At the rev-vdW-DF2 level, inward diffusive transport of nitrogen at the stepped (10-15)-oriented Ru surface (1.0 N atoms/nm², from its most stable site up to 2.15 Å deep to that 2.15 to 4.3 Å deep) (remark: not checked against measurements; not the effective barrier, as the route passes a lower minimum that would trap the atom) shows an energy of the saddle point relative to the starting site, without zero-point energy of 2.45 eV.
At the rev-vdW-DF2 level, migration of the O atom deeper into Ir at its (111) surface (1.7 O atoms/nm², from its most stable site up to 2.15 Å deep to that 2.15 to 4.3 Å deep) (remark: not checked against measurements; magnetic, but relaxed without spin; the saddle leads to a state with a displaced host atom; not the effective barrier, as the route passes a lower minimum that would trap the atom) shows an energy of the saddle point relative to the starting site, without zero-point energy of 3.20 eV.
According to BEEF-vdW on rescaled rev-vdW-DF2 geometries, N diffusion into the Si-terminated (112) surface of tetragonal MoSi2 (1.2 N atoms/nm², from its most stable site up to 2.15 Å deep to that 2.15 to 4.3 Å deep) (remark: not checked against measurements; not the effective barrier, as the route passes a lower minimum that would trap the atom) has an energy of the saddle point relative to the starting site, without zero-point energy of 1.37 eV.
At the RPBE on rescaled rev-vdW-DF2 geometries level, outward migration of atomic carbon at the silicon-terminated (111) surface of NiSi2 (2.0 C atoms/nm², from its most stable site 2.58 to 5.16 Å deep to that up to 2.58 Å deep) (remark: not checked against measurements; a whole plane shifted sideways, so it may depend on the slab's size; not the effective barrier, as the route passes a lower minimum that would trap the atom) shows an energy of the saddle point relative to the starting site, without zero-point energy of 0.45 eV.
According to r²SCAN+rVV10 on rescaled rev-vdW-DF2 geometries, outward diffusion of P at the Si/Ti-terminated C54-TiSi2(131) surface (axes a < b < c, 1.4 P atoms/nm², from its most stable site 2.15 to 4.3 Å deep to that up to 2.15 Å deep) (remark: not checked against measurements; metastable, as a structure with a displaced host atom lies over 1 eV lower; the saddle leads to a state with a displaced host atom; not the effective barrier, as the route passes a lower minimum that would trap the atom) has an energy of the saddle point relative to the starting site, without zero-point energy of -0.02 eV.
According to RPBE on rescaled rev-vdW-DF2 geometries, out-diffusion of oxygen at the (110) face of tungsten (the most weakly bound atom of an adsorbed layer of 5.3 O atoms/nm² (3 per cell), with the others left on the surface, from its most stable site up to 2.15 Å deep to that on the surface) (remark: not checked against measurements; metastable, as a structure with another adatom moved lies lower; the saddle leads to a state with another adatom moved; not the effective barrier, as the route passes a lower minimum that would trap the atom) has an energy of the saddle point relative to the starting site, without zero-point energy of 0.02 eV.